Formula & System & Functional & Remark & Result \\
\hline
C at the coincidence interface between Ru(0001) and β-Si₃N₄(0001) & A = 1.58 nm² per solute, coincidence lattice of 25:3 surface meshes, azimuthal rotation 30°, Si₃N₄ strained by 2.6% and 2.6% & RPBE & the same calculation in r2SCAN missed its lab check; an idealized interface, with no sites tried inside the Si3N4; includes a transfer of charge that parted faces wouldn't have & Rice-Wang change in the work of separation per solute atom (negative if embrittling) (solute on the Si3N4 fracture surface) 0.71 eV \\
interstitially dissolved N at the [11̄0] symmetric tilt Σ3 (111) grain boundary in CsCl-type NiAl & Γ = 1/0.57 atoms/nm² & DFT-PBEsol & not checked against measurements & Rice-Wang change in the work of separation per solute atom (negative if embrittling) (solute at its most stable site on either fracture surface) -0.57 eV \\
Σ3 (112)[11̄0] symmetric tilt CSL boundary in CsCl-type RuAl with Ru substituted by Sn & Γ = 1/0.87 atoms/nm² & DFT-r2SCAN & not checked against measurements; the host has moments that may be an artifact & Rice-Wang change in the work of separation per solute atom (negative if embrittling) (solute at its most stable site on either fracture surface) -2.70 eV; change in the work of separation per area (solute at its most stable site on either fracture surface) -0.50 J/m²; free-surface segregation energy from a substitutional site in bulk RuAl (negative if bound) (solute at its most stable site on either fracture surface) -3.30 eV \\
Ta substituting for Si at the (112)[1-10] symmetric tilt grain boundary in C11b MoSi2 & one solute atom per 0.82 nm² & DFT-r2SCAN & not checked against measurements & Rice-Wang change in the work of separation per solute atom (negative if embrittling) (solute left where the cleavage finds it) 0.66 eV; change in the work of separation per area (solute left where the cleavage finds it) 0.13 J/m²; free-surface segregation energy from a substitutional site in bulk MoSi2 (negative if bound) (solute left where the cleavage finds it) -1.50 eV \\
N segregant at the O-terminated Mo(110)/SiO₂(0001) coincidence interface (SiO₂ as α-quartz) & A = 1.19 nm² per solute, coincidence lattice of 17:6 surface meshes, azimuthal rotation 4.7°, SiO₂ strained by -0.9% and -4.3% & DFT-r2SCAN & this method missed its lab check; an idealized interface, with no sites tried inside the SiO2; the partner has distorted; the conductor would break within itself first; the fracture surfaces are metastable; the bare oxygen-rich face may have a lower form & Rice-Wang change in the work of separation per solute atom (negative if embrittling) (solute on the Mo fracture surface) -1.35 eV; change in the work of separation per area (solute on the Mo fracture surface) -0.18 J/m² \\
Ag at the metal/ceramic-type coincidence boundary joining Cu(111) to the Si-terminated (111) face of 3C-SiC & A = 0.72 nm² per solute, coincidence lattice of 13:9 surface meshes, azimuthal rotation 13.9°, SiC strained by -1.4% and -1.4% & RPBE & the same calculation in r2SCAN missed its lab check; an idealized interface, with no sites tried inside the SiC; the conductor would break within itself first & Rice-Wang change in the work of separation per solute atom (negative if embrittling) (solute on the Cu fracture surface) -0.38 eV \\
carbon impurity at the CSL Σ9 (221)[11̄0] symmetric tilt boundary in fcc copper & Γ = 1/0.77 atoms/nm² & DFT-PBEsol & only its sign in r2SCAN was checked against measurements & Rice-Wang change in the work of separation per solute atom (negative if embrittling) (solute at its most stable site on either fracture surface) 0.29 eV \\
interstitial N at the Σ11 (113)[1-10] symmetric tilt grain boundary in fluorite NiSi2 & one solute atom per 0.72 nm² & RPBE & not checked against measurements & Rice-Wang change in the work of separation per solute atom (negative if embrittling) (solute left where the cleavage finds it) -0.59 eV \\
hcp Ru (213̄1) twin boundary, Si segregant & Γ = 1/0.93 atoms/nm² & DFT-PBEsol & only its sign in r2SCAN was checked against measurements & Rice-Wang change in the work of separation per solute atom (negative if embrittling) (solute left where the cleavage finds it) -0.10 eV \\
interstitially dissolved O at the [11̄0] symmetric tilt Σ3 (111) grain boundary in CsCl-type IrAl & Γ = 1/0.62 atoms/nm² & DFT-PBEsol & not checked against measurements; the fracture surfaces are metastable & Rice-Wang change in the work of separation per solute atom (negative if embrittling) (solute at its most stable site on either fracture surface) -1.00 eV \\
O at the Mo(110)/TiN(111) coincidence interface with N-terminated TiN & A = 0.98 nm² per solute, coincidence lattice of 14:13 surface meshes, azimuthal rotation 0.8°, TiN strained by 0.2% and -2.7% & RPBE & the same calculation in r2SCAN missed its lab check; an idealized interface, with no sites tried inside the TiN; the fracture surfaces are metastable & Rice-Wang change in the work of separation per solute atom (negative if embrittling) (solute on the TiN fracture surface) 0.82 eV \\
Cu substituting for Ni at the (110) twin boundary in MnP-type NiSi & one solute atom per 0.68 nm² & DFT-PBEsol & not checked against measurements; the fracture surfaces are metastable & Rice-Wang change in the work of separation per solute atom (negative if embrittling) (solute at its most stable site on either fracture surface) -0.52 eV \\
Nb segregated to the Σ3(110) twist grain boundary of bcc Mo & Γ = 1/0.84 atoms/nm² & RPBE & only its sign in r2SCAN was checked against measurements & Rice-Wang change in the work of separation per solute atom (negative if embrittling) (solute at its most stable site on either fracture surface) -0.19 eV \\
Ti-site Ru at the (131) twin boundary in the C54 phase of TiSi₂ & 1 solute atom per 0.73 nm², axes chosen with a < b < c & RPBE & not checked against measurements & Rice-Wang change in the work of separation per solute atom (negative if embrittling) (solute left where the cleavage finds it) -0.41 eV \\
Cl substituting for Ti at the coincidence interface of C54 TiSi2(001) with Si-terminated 3C-SiC(111) & one solute atom per 0.59 nm², matched at 3:7 surface cells, rotated by 10.7°, SiC strained by 1.6% and 1%, with a the shortest axis and c the longest & RPBE & the same calculation in r2SCAN missed its lab check; an idealized interface, with no sites tried inside the SiC; the two sides sheared, so it depends on the coverage & Rice-Wang change in the work of separation per solute atom (negative if embrittling) (solute on the TiSi2 fracture surface) -2.33 eV \\
interstitial F at the coincidence interface of Al3Sc(111) with Ti-terminated TiN(111) & one solute atom per 0.87 nm², matched at 1:4 surface cells, rotated by 0°, TiN strained by -3.4% and -3.4% & RPBE & the same calculation in r2SCAN missed its lab check; an idealized interface, with no sites tried inside the TiN; the conductor would break within itself first & Rice-Wang change in the work of separation per solute atom (negative if embrittling) (solute on the TiN fracture surface) -2.79 eV \\
interstitial N at the coincidence interface of tetragonal MoSi2(110) with N-terminated TiN(111) & A = 0.71 nm² per solute, coincidence lattice of 4:9 surface meshes, azimuthal rotation 0.1°, TiN strained by 0.9% and 0.6% & DFT-PBEsol & the same calculation in r2SCAN missed its lab check; an idealized interface, with no sites tried inside the TiN; the fracture surfaces are metastable & Rice-Wang change in the work of separation per solute atom (negative if embrittling) (solute on the MoSi2 fracture surface) -1.57 eV \\
B at the Σ9 (114)[1-10] symmetric tilt grain boundary in fcc Ir & one solute atom per 1.25 nm² & DFT-PBEsol & only its sign in r2SCAN was checked against measurements; the parted cell's thin grains changed as it relaxed & Rice-Wang change in the work of separation per solute atom (negative if embrittling) (solute at its most stable site on either fracture surface) -0.50 eV \\
Mn segregated to the coincidence interface between Cu(111) and Ti(0001) & one solute atom per 0.66 nm², with Ti strained -0.6% and -0.6% to fit a 4:3 surface-cell match at 30° rotation & RPBE & the same calculation in r2SCAN missed its lab check; an idealized interface, with no sites tried inside the Ti; the conductor would break within itself first & Rice-Wang change in the work of separation per solute atom (negative if embrittling) (solute on the Cu fracture surface) 0.10 eV \\
Cl on the Ni site at the coincidence interface between NiAl(110) and O-terminated α-quartz SiO₂(0001) & A = 1.74 nm² per solute, coincidence lattice of 15:8 surface meshes, azimuthal rotation 30°, SiO₂ strained by 2.9% and 0.8% & DFT-PBEsol & the same calculation in r2SCAN missed its lab check; an idealized interface, with no sites tried inside the SiO2; the partner has distorted; a lower, rearranged form isn't counted; the conductor would break within itself first; the fracture surfaces are metastable; the bare oxygen-rich face may have a lower form & Rice-Wang change in the work of separation per solute atom (negative if embrittling) (solute on the NiAl fracture surface) -0.23 eV \\
interstitial O at the Σ5 (310)[001] symmetric tilt grain boundary in fluorite CoSi2 & one solute atom per 0.89 nm² & DFT-r2SCAN & not checked against measurements; the host has moments that may be an artifact; the fracture surfaces are metastable & Rice-Wang change in the work of separation per solute atom (negative if embrittling) (solute at its most stable site on either fracture surface) -1.20 eV; change in the work of separation per area (solute at its most stable site on either fracture surface) -0.22 J/m²; free-surface segregation energy from an interstitial site in bulk CoSi2 (negative if bound) (solute at its most stable site on either fracture surface) -2.70 eV \\
Al-for-Si substitution at the (112)[11̄0] symmetric tilt grain boundary in WSi₂ with the C11b structure & Γ = 1/0.82 atoms/nm² & DFT-PBEsol & not checked against measurements & Rice-Wang change in the work of separation per solute atom (negative if embrittling) (solute at its most stable site on either fracture surface) 0.34 eV \\
Mn segregant at the coincidence interface between Cu(111) and β-Si₃N₄(0001) & A = 0.50 nm² per solute, coincidence lattice of 9:1 surface meshes, azimuthal rotation 0°, Si₃N₄ strained by -0.3% and -0.3% & RPBE & the same calculation in r2SCAN missed its lab check; an idealized interface, with no sites tried inside the Si3N4; the conductor would break within itself first; the fracture surfaces are metastable; includes a transfer of charge that parted faces wouldn't have & Rice-Wang change in the work of separation per solute atom (negative if embrittling) (solute on the Si3N4 fracture surface) -0.12 eV \\
S substituting for Ru at the coincidence interface of RuAl(110) with Si-terminated 3C-SiC(111) & one solute atom per 1.64 nm², matched at 13:20 surface cells, rotated by 16.1°, SiC strained by 0.8% and -1.3% & DFT-PBEsol & the same calculation in r2SCAN missed its lab check; an idealized interface, with no sites tried inside the SiC & Rice-Wang change in the work of separation per solute atom (negative if embrittling) (solute on the RuAl fracture surface) -1.45 eV \\